Simulation summary

r²SCAN predicts that Cu2CdGeS2Te2 (Fmm2) (remark: doubtful: the gap is so narrow that the bands may be inverted) has an electron effective mass of 0.08 m_e.
GGA-PBEsol predicts that LiGa3As2Te2 (P-4m2, #115) has an electron effective mass of 0.07 m_e.
r²SCAN predicts that YScV2O8 (I-4m2, #119) has an electron effective mass of 1.16 m_e.
r²SCAN predicts that BeCuF4 (P21/c, #14) (remark: doubtful: two programs disagree under PBEsol) has an electron effective mass of 7.77 m_e.
SOGGA gives RbMgAuSe2 (Cmme, #67) (remark: doubtful) an electron effective mass of 0.32 m_e.
GGA-PBEsol gives LuH2S2Cl (P21/m, #11) an electron effective mass of 0.63 m_e.
r2SCAN+rVV10 gives CdSn2O2Br2 (C2/m) an electron effective mass of 0.44 m_e.
HSE predicts that Ag2CdPbS4 (I-42m, #121) has an electron effective mass of 0.11 m_e.
GGA-PBEsol predicts that Ba3Sr3Te2Se4 (C2, #5) (remark: doubtful) has an electron effective mass of 0.38 m_e.
GGA-PBEsol gives LaBiO2Te (I4mm) an electron effective mass of 0.17 m_e.
GGA-PBEsol predicts that CaAg2S2 (P-3m1) has an electron effective mass of 0.15 m_e.
HSE gives Rb2CaF4 (I4/mmm) an electron effective mass of 0.53 m_e.
r²SCAN predicts that AlGa4N5 (I4/m, #87) (remark: doubtful) has an electron effective mass of 0.27 m_e.
GLLB-SC gives Li4NCl (R-3m) (remark: doubtful) an electron effective mass of 0.49 m_e.
r²SCAN gives Na2LiO3 (Cm, #8) an electron effective mass of 0.70 m_e.
WC predicts that MgCd2S3 (P3m1) (+3.6% biaxial strain in the (0001) plane) has an electron effective mass of 0.15 m_e.